PBEsol on r2SCAN+rVV10 geometries gives bulk cubic (Fm-3m) HfO2 (remark: not checked against measurements) an energy relative to the bulk monoclinic (P21/c) phase of 203.4 meV per cation.

PBEsol on r2SCAN+rVV10 geometries predicts that bulk non-polar orthorhombic (Pbcn) Hf0.5Zr0.5O2 (remark: not checked against measurements) has an energy relative to the bulk monoclinic (P21/c) phase of 146.6 meV per cation.